[r2SCAN+rVV10] Se monovacancy in free-standing puckered SnSe monolayer: most stable charge with Fermi level in mid gap = 0.00 e